Calculated properties

| crystal | space group | system | theory | remark | result |
|---|---|---|---|---|---|
| cubic ZrCu2Ga (110) surface | Fm-3m | 4.3 Å thick layer | HISS | - | calculated electronic band gap 0.00 eV |
| tetragonal VWPd4 | P4/mmm | - | HSE06 | - | density of states N(E) averaged over approximately EF ± 0.2 eV 0.669 states/eV per atom |
| PtMn | P4/mmm | Ta substituting for Mn, 1 in 16 | PBEsol | doubtful: the run may have ended in a false, metastable or unconverged electronic or spin state | lattice constant a 2.746 Å; c lattice constant 3.720 Å |
| tetragonal InAl2NP2 (100) surface | I-4m2 | 9.4 Å thick layer | HSE06 | - | EA 3.98 eV |
| orthorhombic Ag3Cl4F2 | Imm2 | - | LDA | - | density of states N(E) averaged over approximately EF ± 0.4 eV 0.643 states/eV per atom |
| TiRuIrSn | I-4m2 | - | HSE06 | - | density of states N(E) averaged over approximately EF ± 0.4 eV 0.248 states/eV per atom |
| GaAl3Sb4 | Cc | Mg substituting for Al (site 1 of 3), 1 in 12 | BLYP | - | calculated widest band gap in the vicinity of the Fermi level 0.864 eV; calculated energy separation between the highest filled and lowest empty states 0.000 eV |
| tetragonal Zr2Ge (100) surface | P4/nmm | 9.8 Å thick layer | r2SCAN+rVV10 | doubtful: it includes the strain energy of another functional's geometry | γ_surf 2.07 J/m² |
| monoclinic Ge2Si13C | Cm | As_Si center (site 13 of 13), 1-in-39 replacement | HSE06 | - | calculated widest band gap in the vicinity of the Fermi level 0.404 eV; calculated energy separation between the highest filled and lowest empty states 0.000 eV |
| monoclinic RhPt2Cu8 | C2/m | - | PBEsol | - | calculated electronic band gap 0.00 eV |
| rhombohedral TlGaF6 | R-3 | Hg_Tl center, 1-in-4 replacement | r2SCAN | - | total spin moment per cell 1 μB; maximum site-projected spin moment 0.306 μB |
| IrCo3 | P-6m2 | (11-20) surface, 6.4 Å film | r2SCAN | - | net magnetization 1.57 μB/atom |
| trigonal TaCrN (10-10) surface | P31m | 8.7 Å thick layer | r2SCAN+rVV10 | doubtful: the run may have ended in a false, metastable or unconverged electronic or spin state | density of states N(E) averaged over approximately EF ± 0.2 eV 0.550 states/eV per atom; spin polarisation of the electronic states near the Fermi level 50.50 % |
| Nb2CSe2 | R-3m | - | r2SCAN+D3(BJ) | - | density of states N(E) averaged over approximately EF ± 0.2 eV 0.209 states/eV per atom |
| rhombohedral La3Y2 | R-3m | - | PET-OMAD-S (machine-learned potential) | - | lowest optical phonon frequency at Γ (imaginary shown as negative) -38.80 cm-1 |
| orthorhombic Ca2AgIn (110) surface | Pmma | 9.1 Å thick layer | PBEsol | - | density of states N(E) averaged over approximately EF ± 0.2 eV 0.742 states/eV per atom |
| Rb2H2Te | C2/c | (010) surface, 8.9 Å film | HSE06 | - | EA 1.16 eV |
| tetragonal Cd2Hg2ZnS5 | I-4m2 | - | rev-vdW-DF2 | doubtful: it includes the strain energy of another functional's geometry | E_form -0.51 eV/atom |
| hexagonal La3NiSn (10-10) surface | P6_3/mmc | 6.4 Å thick layer | HSE06 | - | electron work function 3.12 eV |
| hexagonal CrRu3 (11-20) surface | P-6m2 | 6.7 Å thick layer | HSE06 | - | calculated electronic band gap 0.00 eV |
| trigonal MgZn2N2 (10-11) surface | P-3m1 | 12.8 Å thick layer | HSEsol | - | calculated electronic band gap 1.29 eV |
| monoclinic Sr8TeSe5 | C2/m | - | PET-OMAD-S (machine-learned potential) | - | cell volume per atom 34.6 Å³/atom |
| monoclinic Sn3GeSi6 | Cm | - | r2SCAN | - | calculated widest band gap in the vicinity of the Fermi level 0.346 eV; calculated energy separation between the highest filled and lowest empty states 0.346 eV |
| CsNa2H2F | Immm | (010) surface, 11.5 Å film | HSE06 | - | EA 0.63 eV |
| Zr3CoSi2 | Pnma | (001) surface, 10.3 Å film | GAM | doubtful: it includes the strain energy of another functional's geometry | γ_surf 1.88 J/m² |
| monoclinic MnRuP4 | P2/m | - | PBEsol | - | E_form -0.61 eV/atom |
| MgB4 | Pnma | Ru substituting for Mg, 1 in 8 | HSE06 | doubtful: the moment doesn't fit the electron count, so bands are partly filled on this k-mesh | calculated energy separation between the highest filled and lowest empty states 0.000 eV; total spin moment per cell 1.5 μB; maximum site-projected spin moment 0.844 μB |
| RuCoAl | F-43m | neutral Co vacancy, 24-atom cell, from the pure elements | r2SCAN+rVV10 | doubtful: it includes the strain energy of another functional's geometry | defect formation enthalpy ΔHf 1.74 eV |
| orthorhombic NiCu6Ge | Amm2 | - | PBEsol | - | calculated electronic band gap 0.00 eV |
| triclinic CaAsP2 | P-1 | - | r2SCAN | - | E_form -0.72 eV/atom |
| tetragonal SrRhPF | P4/nmm | Ir_Rh center, 1-in-8 replacement | r2SCAN+SOC | doubtful | substitutional energy 0.34 eV |
| orthorhombic Pd4Au (001) surface | Immm | 6.9 Å thick layer | EAM (force field) | - | γ_surf 1.75 J/m² |